Calculated properties

At the DFT (r2SCAN) level, BaPdTe2 in Cmcm (elements: metals) shows an energy of the cheapest swap of two unlike atoms of 1.60 eV.
At the DFT (r2SCAN) level, orthorhombic Co2Si shows an energy of the cheapest swap of two unlike atoms of 1.34 eV.
According to DFT (r2SCAN), fluorite-type PtAl2 has an energy of the cheapest swap of two unlike atoms of 3.32 eV.
According to r2SCAN+rVV10, NaInTe2 in I4/mcm, No. 140 (elements: metals) has an energy of the cheapest swap of two unlike atoms of 1.98 eV.